In experiments on Na2Po (Fm-3m), the density is 4.08 g/cm³ (fluorite type, calculated from lattice parameter). At the r2SCAN+rVV10 level, antifluorite sodium polonide shows an energy above hull (E_hull) of 0.0 meV per atom, a crystal binding energy relative to isolated atoms of 2.51 eV per atom, a ρ of 4.15 g cm⁻³ and a SOC-corrected formation energy of -0.872 eV per atom. According to r²SCAN, La2MgRh4Sb3 (P-4m2) has a magnetization M of 0.00 μB/atom. According to r2SCAN+rVV10, Gd3BiO4Br4 (#38) has a maximum integrated spin magnetization within an atomic sphere of 6.86 Bohr magnetons. According to r²SCAN, Pt5Cu4Ga (P4/mmm) has a CIE L* of 80, a CIE a* of 3, a CIE 1976 b* coordinate of 1 and a CIELAB chroma C* of 3. At the r²SCAN level, MgPuS2 (#164) shows a magnetization M of 0.50 μB/atom. At the r2SCAN+rVV10 level, C19H15NO3S (P-1) shows a N 2p electron count per atom (filled states) of 3.5, a DOS-weighted average of E − E_VBM over occupied N 2p states of -6.49 eV, a S 3p electron count per atom (filled states) of 4.0 and a DOS-weighted average of E − E_VBM over occupied S 3p states of -2.59 eV. According to r2SCAN+rVV10 shifted to the HSE06 gap, Rb3Bi2NpTe6 (#12) has a refractive index n for 589 nm light polarised normal to (001) of 2.88, an index of refraction at 589 nm for light polarized almost perpendicular to the ac-plane of 3.30 and an index of refraction at 3° to the a-axis for a wavelength of 589 nm of 3.30. At the r²SCAN level, GdNbO4 (P2/c) shows a Curie-Weiss temperature θCW of -4.6 K. According to r²SCAN, ScMo2Mn9 (C2) has a N(EF) of 0.64 per eV per atom. According to r2SCAN+rVV10, C7H12ClCuN5O6 (P-1) has an electric field gradient Vzz at Cu of -12.0 ×10²¹ V/m², an electric field gradient asymmetry η at the copper nucleus of 0.53, a modulus of the copper nuclear quadrupole coupling e²Qq/h of 64.1 MHz, a Cu NQR frequency ν_NQR (highest line) of 33.5 MHz, an electric field gradient Vzz at Cl of 10.1 ×10²¹ V/m² and an electric field gradient asymmetry η at the chlorine nucleus of 0.17. At the r²SCAN level, Mg3CuSi2 (#62) shows a Cu 3d electron count per atom (filled states) of 9.7, an EF-referenced center of mass of the occupied Cu 3d partial DOS of -3.92 eV, a Si 3p electron count per atom (filled states) of 4.0 and an EF-referenced center of mass of the occupied Si 3p partial DOS of -2.61 eV. According to r²SCAN, Sr12Ga6Sn (#204) has a first-neighbor distance r(Ga–Ga) of 2.51 Å, a nearest-neighbour bond length d(Sr–Ga) of 3.20 Å and a nearest-neighbour bond length d(Sr–Sn) of 3.91 Å. According to HSE06, Ba2Co(SeO3)2Cl2 (#58) has a theoretical band gap of 4.85 eV. At the r²SCAN level, MgZrCo (#63) shows a logarithmic volume derivative of the magnetic moment of 1.87 and a bulk modulus (K) of 67.2 GPa. At the HSE06 level, Rb2AgF5 (#123) shows a theoretical minimum vertical gap between the valence and conduction bands of 2.18 eV. According to r2SCAN+rVV10, Rb2SeBr4Cl2 (#139) has an E(VB) − E(VB−1) of 0.21 eV.